Calculated properties

r2SCAN+rVV10 gives ZnBe$_{3}$Se$_{4}$ (I-42m) an ionisation energy of a hydrogen-like donor of 105.8 meV, a donor Bohr radius of 8.3 Å and a static relative permittivity ε$_{r}$ screening a point charge of 8.1.
DFT-r2SCAN gives Cu2InBS4 (I-42m) an ionisation energy of a hydrogen-like donor of 25.3 meV, a donor Bohr radius of 25.7 Å and a static relative permittivity ε$_{r}$ screening a point charge of 11.0.
DFT-r2SCAN predicts that BaGe$_{7}$N$_{10}$ (Pc) has an ionisation energy of a hydrogen-like donor of 18.7 meV, a donor Bohr radius of 23.1 Å and a static relative permittivity ε$_{r}$ screening a point charge of 17.0.
r2SCAN+rVV10 gives Mg$_{3}$Hg$_{2}$Se$_{5}$ (I-4m2) an ionisation energy of a hydrogen-like donor of 17.0 meV, a donor Bohr radius of 37.2 Å and a static relative permittivity ε$_{r}$ screening a point charge of 11.4.
DFT-r2SCAN gives Sr3Al2As4 (C2/c) an ionisation energy of a hydrogen-like donor of 55.3 meV, a donor Bohr radius of 8.5 Å and a static relative permittivity ε$_{r}$ screening a point charge of 15.4.
DFT-r2SCAN gives zinc-blende ZnS an ionisation energy of a hydrogen-like donor of 39.8 meV, a donor Bohr radius of 21.1 Å and a static relative permittivity ε$_{r}$ screening a point charge of 8.5.
r2SCAN+rVV10 predicts that MgCdSe$_{2}$ (Pna2$_{1}$) has an ionisation energy of a hydrogen-like donor of 42.4 meV, a donor Bohr radius of 21.4 Å and a static relative permittivity ε$_{r}$ screening a point charge of 7.9.
r2SCAN+rVV10 gives Ba$_{4}$Si$_{2}$Te$_{5}$Se$_{3}$ (P1) an ionisation energy of a hydrogen-like donor of 118.6 meV, a donor Bohr radius of 4.89 Å and a static relative permittivity ε$_{r}$ screening a point charge of 12.3.
DFT-r2SCAN predicts that SrEr2O4 (Pnma) has an ionisation energy of a hydrogen-like donor of 56.5 meV, a donor Bohr radius of 7.3 Å and a static relative permittivity ε$_{r}$ screening a point charge of 17.4.
DFT-r2SCAN gives MgZnS2 (P-4m2) an ionisation energy of a hydrogen-like donor of 66.1 meV, a donor Bohr radius of 14.7 Å and a static relative permittivity ε$_{r}$ screening a point charge of 7.4.
DFT-r2SCAN predicts that ZnBeSi$_{2}$N$_{4}$ (Pc) has an ionisation energy of a hydrogen-like donor of 76.2 meV, a donor Bohr radius of 10.3 Å and a static relative permittivity ε$_{r}$ screening a point charge of 9.1.
DFT-r2SCAN gives Cu$_{2}$ZnSiTeSe$_{3}$ (Cm) an ionisation energy of a hydrogen-like donor of 13.1 meV, a donor Bohr radius of 48.2 Å and a static relative permittivity ε$_{r}$ screening a point charge of 11.4.
r2SCAN+rVV10 gives LiHg2GaS4 (I-42m) an ionisation energy of a hydrogen-like donor of 14.1 meV, a donor Bohr radius of 36.8 Å and a static relative permittivity ε$_{r}$ screening a point charge of 14.0.
DFT-r2SCAN predicts that Ba$_{3}$MgSb$_{2}$O$_{9}$ (P6$_{3}$/mmc) has an ionisation energy of a hydrogen-like donor of 29.1 meV, a donor Bohr radius of 14.4 Å and a static relative permittivity ε$_{r}$ screening a point charge of 17.1.
DFT-r2SCAN gives ZnAl$_{2}$GeN$_{4}$ (Pmn2$_{1}$) an ionisation energy of a hydrogen-like donor of 50.6 meV, a donor Bohr radius of 15.8 Å and a static relative permittivity ε$_{r}$ screening a point charge of 9.0.
DFT (LDA) gives Sr$_{3}$Ga$_{2}$As$_{4}$ (C2/c) an ionisation energy of a hydrogen-like donor of 12.0 meV, a donor Bohr radius of 30.4 Å and a static relative permittivity ε$_{r}$ screening a point charge of 19.6.
r2SCAN+rVV10 predicts that AgHg$_{2}$GaS$_{4}$ (Pmn2$_{1}$) has an ionisation energy of a hydrogen-like donor of 6.0 meV, a donor Bohr radius of 80.6 Å and a static relative permittivity ε$_{r}$ screening a point charge of 14.9.
DFT-r2SCAN gives Zn$_{3}$InAlO$_{6}$ (R3m) an ionisation energy of a hydrogen-like donor of 50.6 meV, a donor Bohr radius of 14.9 Å and a static relative permittivity ε$_{r}$ screening a point charge of 9.5.
DFT-r2SCAN gives CdZn$_{4}$S$_{5}$ (P6$_{3}$mc) an ionisation energy of a hydrogen-like donor of 39.4 meV, a donor Bohr radius of 21.1 Å and a static relative permittivity ε$_{r}$ screening a point charge of 8.6.
DFT-r2SCAN gives Hg2CdZnS4 (I-42m) an ionisation energy of a hydrogen-like donor of 6.0 meV, a donor Bohr radius of 78.7 Å and a static relative permittivity ε$_{r}$ screening a point charge of 15.2.
r2SCAN+rVV10 predicts that Mg$_{2}$HgZn$_{2}$Se$_{5}$ (I-4m2) has an ionisation energy of a hydrogen-like donor of 20.7 meV, a donor Bohr radius of 33.4 Å and a static relative permittivity ε$_{r}$ screening a point charge of 10.5.
r2SCAN+rVV10 predicts that In$_{2}$TeSe$_{2}$ (Cc) has an ionisation energy of a hydrogen-like donor of 9.9 meV, a donor Bohr radius of 57.6 Å and a static relative permittivity ε$_{r}$ screening a point charge of 12.6.
DFT-r2SCAN gives CaCdO2 (Pnma) an ionisation energy of a hydrogen-like donor of 18.7 meV, a donor Bohr radius of 23.4 Å and a static relative permittivity ε$_{r}$ screening a point charge of 16.4.
DFT-r2SCAN gives Na$_{2}$Hg$_{2}$Se$_{3}$ (C2/c) an ionisation energy of a hydrogen-like donor of 4.0 meV, a donor Bohr radius of 80.2 Å and a static relative permittivity ε$_{r}$ screening a point charge of 22.5.